Calculated properties

Y2NaS3 (Immm, #71), (010) surface plane by r2SCAN → surface energy 0.6 J/m²
In2TeSe2 (R3m, #160), (0001) surface plane by r2SCAN → surface energy 0.1 J/m²
Ga2Al7 (P4/mmm), (001) surface by r2SCAN → surface energy 0.6 J/m²
Ta3IrIn3Bi8SbO28 (P1, #1), (010) surface plane by r2SCAN (remark: may be polar) → surface energy 0.9 J/m²
InPt (C2/m, #12), (31-1) surface plane by r2SCAN → surface energy 1.1 J/m²
In2MgO4 (Imma, #74), (121) surface plane by r2SCAN → surface energy 1.5 J/m²
Na4W11Si18 (P4/nmm), (001) surface by r2SCAN+rVV10 → surface energy 0.3 J/m²
BiCs3O3 (P213, #198), (111) surface plane by r2SCAN (remark: may be polar) → surface energy 0.3 J/m²
Ga3Ni4Y2 (Cmce, #64), (131) surface plane, no spin by r2SCAN → surface energy 1.5 J/m²
ReVSi4 (P6422, #181), (0001) surface plane by r2SCAN (remark: may be polar) → surface energy 2.0 J/m²
PdY3 (Pnma, #62), (031) surface plane by r2SCAN → surface energy 1.1 J/m²
WV2 (I4/mmm, #139), (001) surface plane by r2SCAN → surface energy 3.0 J/m²